Calculated properties

Zn4SeS3 (P-43m), interstitial W, an ordered alloy / r²SCAN / net atomic charge of W from Bader analysis, defect charge state +3 1.30 e / net atomic charge of W from Bader analysis, defect charge state +2 1.01 e / net atomic charge of W from Bader analysis, defect charge state +1 0.75 e / net atomic charge of W from Bader analysis, defect charge state 0 0.91 e / net atomic charge of W from Bader analysis, defect charge state -1 0.62 e